Simulation summary

HSE06+D3 run on SeO2 (Pmc21), +3% uniaxial strain parallel to [010] finished: computed smallest valence-to-conduction band gap at the same k-point = 5.559 eV
HISS run on Ti2Au4Ni2B (I4/mmm) finished: DOS near E_F (about ±0.2 eV) = 0.361 states/eV per atom, spin polarization near the Fermi level = 0.64 %, maximum local spin moment = 1.536 μB
PET-OMat-S (machine-learned potential) run on AgHg2GaS4 (I-42m), -1% (001) biaxial strain finished: volume per atom = 24 Å3/atom
PET-MAD-S 1.6 (machine-learned potential) run on ordered Sn0.25Ge0.75O2 (P2/m) finished: volume per atom = 10 Å3/atom
PET-MAD-S 1.6+D3(BJ) (machine-learned potential) run on ordered GaAlTe0.5Se2.5 (P1) finished: E_f = -0.8 eV/atom
DFT-r2SCAN run on K2SrSnTe4 (I-42m), -1.5% uniaxial strain parallel to [100] finished: wavenumber of the lowest-lying optical phonon at the Brillouin zone centre (negative if imaginary) = 50.93 1/cm
DFT-PBEsol run on MgIn2SeSTe2 (P1) finished: directional harmonic mean hole mass ⟨1/m_h*⟩⁻¹ = 0.241 m0, Voigt–Reuss–Hill shear modulus = 13.80 GPa, Young's modulus E in the Hill approximation = 35.46 GPa, highest phonon frequency at q = 0 for the cell used in the calculation = 312.7 1/cm, mixing enthalpy with respect to C2 MgIn2Se2Te2 and C2 MgIn2S2Te2 = 0.245 meV per atom, Voigt-Reuss-Hill Poisson ratio ν_VRH = 0.284
DFT-HSE06 run on BaCa3S4 (Cmmm) finished: volume per atom = 26 Å3/atom
DFT (LDA) run on Sc3PtO (Pm-3m) finished: bulk modulus K = 150 GPa
rVV10 run on ordered SnPbSTe0.5Se0.5 (Pm) finished: bulk modulus K = 28 GPa
DFT-r2SCAN run on BaAuZn2Si (I4mm) finished: density = 7.659 g/cm³, mean nearest-neighbour distance = 2.745 Å, lattice constant a = 4.417 Å, lattice parameter c = 10.96 Å, Zn-site bond length averaged over the 4 nearest neighbours = 2.631 Å
HSE06+BSE run on NaTlI2 (R3m) finished: refractive index at 589 nm including excitonic effects = 2.451